DFT results

* Rh(C2H5)* dissociation to Rh* + C2H5* over Al/Rh-terminated RhAl(110): harmonic transition-state theory on optB88-vdW//rev-vdW-DF2 (remark: the same calculation in rev-vdW-DF2 missed its lab check on barriers) log10(kf/s⁻¹) at 200 °C 4.3, log10(kf/s⁻¹) at 300 °C 5.8, log10(kf/s⁻¹) at 400 °C 6.9, log10 of the backward rate constant in site⁻¹ s⁻¹ at 300 °C and unit coverages 9.2
* adsorbate-free W(110), surface W atom (bonded to 10 W, and to Cl and Si of the adsorbate; 0.1 Å above the adsorbate-free surface's top heavy atom; one of 5 alike) beside reacted Si2Cl6 (split into ClSi (on W), Cl2Si (on W) and 3 × Cl (on W)), coverage 0.88 per nm²: r2SCAN+rVV10 (remark: other products may be lower) length of the shortest tungsten–tungsten bond 2.70 angstrom, maximum bond distance r_max(W–W) 3.23 angstrom, tungsten–chlorine bond distance to the adsorbate 2.58 angstrom, tungsten–silicon bond distance to the adsorbate 2.83 angstrom
* single Y atom on S-deficient freestanding monolayer 1H-NbS2, one S atom removed from the top surface: RPBE on rev-vdW-DF2 geometries (remark: the same calculation in r2SCAN+rVV10 missed its lab check; a site away from the opening is lower) E_ads at the most favorable site, referenced to the isolated atom, positive for binding 5.77 eV, lowest-energy-site energy with respect to an adatom on the pristine monolayer 0.63 eV
* gaseous MoCp2F2, name: bis(cyclopentadienyl)difluoromolybdenum: ωB97X-D3(BJ) Hirshfeld charge on Mo 0.60 e, Hirshfeld fragment charge of each Cp 0.05 e, Hirshfeld charge on each F atom -0.35 e
* subsurface interstitial H under the ferromagnetic Co(0001) surface, 2.1 H atoms/nm², most stable site up to 2.15 Å deep: rev-vdW-DF2 vertical position of H above the clean surface's outermost atoms -0.90 angstrom, r(H–nearest Co) 1.75 angstrom, Bader charge of the hydrogen atom -0.23 e, change in the slab's magnetic moment -0.6 μB
* Si DB with Si_2O backbonding near the interface of HfO2/SiO2/Si(001), 0.5 Å into the Si from interface 4, the lower (001) face of Si against SiO2, total charge +1, reaction: Si-H + H on an anion → bare Si + H2: r2SCAN meta-GGA (remark: one path at one site in one model; the reactants have a lower arrangement; only H's modes are counted; the same calculation in HSE06 missed its lab check) ZPE(TS) − ZPE(initial state), H isotope -0.200 eV, zero-point correction to the forward migration or reaction barrier for ²H -0.141 eV, zero-point correction to the reverse barrier with hydrogen -0.049 eV, ZPE(transition state) − ZPE(final state) for deuterium -0.034 eV, ZPE correction to the reaction energy (H) -0.151 eV, zero-point energy correction to the reaction energy, with deuterium -0.107 eV
* gaseous Ru(PMe3), name: (trimethylphosphine)ruthenium: ωB97M-V//ωB97X-D3(BJ) Ru 4d weight in the hole orbital created by vertical ionization 48 %, Ru 5s weight in the hole orbital created by vertical ionization 44 %, P 3p weight in the hole orbital created by vertical ionization 5 %, rms radius of the orbital vacated by ionization without geometry relaxation 1.7 angstrom
* RuAl(110) (clean surface), O atom (in C5MoO5; bonded to C, and to Ru of the surface; one of 2 alike) of reacted Mo(CO)6 (split into C5MoO5 (on Al and Ru) and CO (on Al and Ru)), coverage 1.00 per nm²: r2SCAN on r2SCAN+rVV10 geometries (remark: other products may be lower) Bader atomic charge q(O) in the electronic ground state -1.10 e, net Bader charge of the core-ionized oxygen atom, core-hole charge included -0.74 e, ΔN_Bader of the adsorbate (core-hole state minus ground state, overestimates charge transfer) 0.88
* diplatinum silicide (space group I4/mmm), decohesion between adjacent (101) planes, cut between atomic planes 1.64 Å apart, with Pt outermost on both sides: r2SCAN meta-GGA rigid-body separation energy E_sep at a crack opening of 1.4 Å 2.521 J m⁻², rigid-body separation energy E_sep at a crack opening of 1.9 Å 2.906 J m⁻², rigid-body separation energy E_sep at a crack opening of 2.6 Å 3.146 J m⁻², rigid-body separation energy E_sep at a crack opening of 3.6 Å 3.253 J m⁻², rigid separation energy in the large-separation limit 3.286 J m⁻²
* AlClI2 on Al/Ir-terminated IrAl(110): rev-vdW-DF2 ΔZPVE on adsorption 0.01 eV, q_Bader(ads) 0.41 e, adsorbate-induced work function change, one adsorbate per 1.02 nm² 0.12 eV, harmonic ν_max of the adsorbate 527 cm^-1
* clean ruthenium (0001) surface, reaction Hf(NMe2)4 → Hf(NMe2)3* + NMe2* (Hf(NMe2)4 = tetrakis(dimethylamido)hafnium) at a full inhibitor layer of HCOOH (bound by HCOOH → CHO2* + ½ H2; 7.6 per nm²), 1.57 nm² cell: rev-vdW-DF2//r2SCAN+rVV10 (remark: not checked against measurements; from a constrained structure, not a true saddle; the inhibitors move aside, over an unknown barrier) ΔETS (vs. separated reactants) 4.48 eV, barrier height measured from the adsorbed state 5.28 eV, shift of the transition-state energy by the inhibitor, inhibited less uninhibited surface, each at its best site 7.04 eV
* iridium (space group Fm-3m), freestanding 0.68-nm-thick (110)-oriented thin film, 5 atomic layers, with 9.5 O atoms/nm² adsorbed in an ordered layer on the top face, 300 K, current along [1-10]: PBEsol + non-self-consistent spin-orbit coupling on rescaled r2SCAN geometries (remark: not checked against measurements) width-normalized ballistic conductance 10.1 G₀/nm, specific ballistic conductance Gb/A 1.16 ×10¹⁵ S/m², area-normalized ballistic conductance relative to bulk 0.595, conductivity ratio σ/σ_bulk assuming equal, constant relaxation times 0.307